Calculated properties

compound	symmetry	case	method	remark	result
Ac₃O₄I	P4/mmm, tetragonal	V_I× defect, 32 atoms per supercell	PBEsol	doubtful	net spin magnetization integrated over the cell 0.111 μB; highest spin moment of any atom 0.003 μB
Zr₂AgSe₄	I4₁/amd, tetragonal	-	MVS	-	DOS within ~0.4 eV of EF 0.440 states/eV per atom
delafossite copper indium oxide	-	Mo_In defect, 1 in every 7 substituted	r2SCAN	-	net spin magnetization integrated over the cell 3 μB; highest spin moment of any atom 2.489 μB
Hf₂MoPtSi₂	Pmc2₁, orthorhombic	(110) surface plane, film thickness 10.1 Å	SCAN+rVV10	-	DOS within ~0.2 eV of EF 0.618 states/eV per atom
TiIr₃	P6₃/mmc, hexagonal	(10-11) surface plane, film thickness 9.6 Å	r2SCAN	-	work function 4.69 eV
CaScSe2	R-3m	-	PET-MAD-S 1.6 (machine-learned potential)	-	formation energy per atom -2.01 eV/atom
WAlO₄	Cmmm, orthorhombic	K_W defect, 1 in every 4 substituted	LDA	-	DOS within ~0.4 eV of EF 0.061 states/eV per atom
Mn₂Al₅Ga	Cmmm, orthorhombic	-	SevenNet-0 (machine-learned potential)	-	V/N 13.9 Å3/atom
MnFeRh₄Al₂	P4/mmm, tetragonal	V_Rh× defect, 32 atoms per supercell	PBEsol	-	average outward displacement of the defect's nearest neighbors -0.090 angstrom; displacement d_max of the most displaced host atom 0.111 angstrom
V₂NiAu	P4/mmm, tetragonal	v_V× defect, pure-element reservoirs, 32-atom supercell	PBEsol	-	E_f 1.79 eV
ZrPd2Al5	I4/mmm	(100) surface, 4.1 Å film	r2SCAN	-	surface energy γ 1.71 J/m2
NbCu₂	P6/mmm, hexagonal	(10-11) surface plane, film thickness 10.5 Å	N12	doubtful: it includes the strain energy of another functional's geometry	surface energy γ 2.15 J/m2
V3Al	Pm-3n	-	LDA	-	DOS within ~0.4 eV of EF 1.490 states/eV per atom; spin polarisation near the Fermi level -2.42 %; highest spin moment of any atom 0.124 μB
Sr₂NiCuP₂	P-6m2, hexagonal	(11-20) surface plane, film thickness 9.9 Å	rMS-RPBEl	-	work function 3.03 eV
güggenite (MgCu₂O₃)	-	Ga_Mg defect, 1 in every 8 substituted	HSE06	doubtful: the cells may differ in a second way, such as a distortion that only some of them made, so their differences needn't come from the stated change	DOS within ~0.4 eV of EF 0.215 states/eV per atom
Ga₇As₂Sb₅	Cm, monoclinic	V_Sb× defect (site 1 of 5), pure-element reservoirs, 42-atom supercell	MS-PBEl	doubtful: it includes the strain energy of another functional's geometry	E_f 2.39 eV